NiPd2Zn (Fm-3m)
functional: WC
net spin moment: 0.12 μ_B/atom

Ba2OsBiO6 (R-3), +1.5% uniaxial strain parallel to [1-100]
functional: r2SCAN meta-GGA
remark: not the ground state
net spin moment: 0.30 μ_B/atom